DFT results

CH3OH adsorbed on Ru(10-11) / rev-vdW-DF2 / shortest O-Ru distance (adsorbate O, surface Ru) 2.23 Å / longest carbon-hydrogen bond length in the adsorbate 1.10 Å / C-O bond length of the adsorbed species 1.45 Å / O-H bond length of the adsorbed species 0.98 Å
methanol adsorbed on clean RuO2(110), coverage 0.85 per nm², intact / r2SCAN+rVV10 (remark: the slab's magnetism is unchecked; the slab's magnetism is probably much exaggerated) / shortest adsorbate–surface O–Ru distance 2.14 Å / closest H···O hydrogen-bonding contact from adsorbate O-H to the acceptor O 1.78 Å / largest change in oxygen-hydrogen bond length on adsorption 0.035 Å / largest change in carbon-oxygen bond length on adsorption 0.018 Å / largest change in carbon-hydrogen bond length on adsorption -0.008 Å